Simulation summary

bare anatase TiO2(101), ordered monolayer of the carboxylic acid C12H24O2 (R-COOH → RCOO* + H*, R = undecyl, H* on a surface anion) by r2SCAN+rVV10 on rev-vdW-DF2 geometries (remark: this kind of calculation missed its lab check) => energetically most favorable coverage on a per-molecule basis (out of 2.58, 3.45 and 5.17) 2.58 molecules/nm²
amorphous InGaZnO4 (cooled at 270 K/ps), O atom (bonded to 2 In and 1 Ga; 3.50 Å from the defect) at interstitial H (charge -1; as a hydroxyl; nearest metals Zn at 2.5 Å, In at 2.7 Å, Ga at 2.9 Å, In at 3.0 Å and In at 3.0 Å) by r2SCAN (remark: such values missed their lab check; a learned potential made the glass; it may ionize in a larger cell; metals trap two of the electrons, and in HSE06 such forms are almost never as stable as charge +1) => ¹⁷O C_Q 2.64 MHz, electric-field-gradient (EFG) asymmetry η 0.86
gaseous ReI4, name: rhenium tetraiodide by r2SCAN-D4//ωB97X-D3(BJ) (remark: not checked against measurements; probably a little low, as the bonds to iodine come out too short) => vertical electron affinity EA_v 2.50 eV, vertical detachment energy (VDE) of the anion 3.64 eV
Si2H6 adsorbed on Sc/Si-terminated ScSi(010) (axes c < a < b) by rev-vdW-DF2 => adsorption-induced change in zero-point energy -0.04 eV, q$_{ads}$ (Bader) -1.14 e, work-function difference between the surface with and without the adsorbate, one adsorbate per 1.16 nm² 0.74 eV, top harmonic vibrational frequency of the adsorbed species 2082 cm^-1
planar-constrained hexagonal h-AlN with 66.7% of the cations replaced by Ga, stress-free, one quasi-random Ga32Al16N48 cell by r2SCAN (remark: not checked against measurements) => relative energy with respect to the wurtzite phase 441.9 meV per formula unit
gaseous SiF3Cl, name: chlorotrifluorosilane by r2SCAN-D4//ωB97X-D3(BJ) (remark: this method's mean absolute error is over its lab check's limit) => vertical ionization potential 12.99 eV, AEA 0.26 eV
4H-SiC (P63mc) with As on 1.56% of the Si sites (7.6×10²⁰ cm⁻³), periodic array of neutral dopants, site beside 4 C (quasi-cubic), at the undoped r2SCAN lattice, site symmetry 3m, no spin-orbit coupling by TASK on r2SCAN geometries (remark: the same calculation in HSE06 missed its lab check; another form is close in energy, and other methods may prefer it) => calculated doping-induced band gap change between the host-like band edges -0.044 eV
gas-phase reaction Y(EtCp)3 → Y(EtCp)2 + EtCp by ωB97M-V//PBE0-D3(BJ) (remark: not checked against measurements) => bond dissociation energy at 298 K (as an enthalpy) 403.2 kJ mol⁻¹, ΔG (298 K, 1 bar) 339 kJ mol⁻¹, ΔG (500 K, 1 bar) 294 kJ mol⁻¹, ΔG (700 K, 1 bar) 249 kJ mol⁻¹
copper (Fm-3m), interstitial-substitutional C-P pair (P on the Cu site), 108-site supercell by RPBE on rescaled r2SCAN geometries (remark: not checked against measurements; only an order of magnitude, with no vibrational entropy) => base-10 logarithm of the mass-action constant for pair formation at 100 °C (dilute solution, concentrations per host atom) 5.3, base-10 logarithm of the mass-action constant for pair formation at 400 °C (dilute solution, concentrations per host atom) 3.3
gas-phase reaction VOCl3 + HF → VOFCl2 + HCl by ωB97M-V//PBE0-D3(BJ) (remark: not checked against measurements; the barrier from the reactants' complex may be much higher) => single-step enthalpy barrier at 298 K from separated reactants 45.5 kJ mol⁻¹, ΔG‡ (298 K, 1 bar), one step, relative to separated reactants 86 kJ mol⁻¹, ΔG‡ (500 K, 1 bar), one step, relative to separated reactants 114 kJ mol⁻¹, ΔG‡ (700 K, 1 bar), one step, relative to separated reactants 142 kJ mol⁻¹
α-cristobalite SiO$_{2}$(101) carrying 4.9 Q3 silanols per nm², with 2.5 OH per nm² exchanged for Cl, 1.63 nm² cell by rev-vdW-DF2//r2SCAN+rVV10 => vacuum-level shift ΔE$_{vac}$ from the unmodified surface, with the slab-interior potential as reference 0.36 eV
polar orthorhombic ZrO$_{2}$ (space group 29) with cation-site Y at 6.25% and compensating O vacancies on 1.56% of the O sublattice, (001) film at -2% biaxial strain, one quasi-random Zr30Y2O63 cell, lowest unconstrained path found for polarization reversal in 32 formula units by r2SCAN+rVV10 (remark: not checked against measurements) => ferroelectric switching energy barrier 25.5 meV per formula unit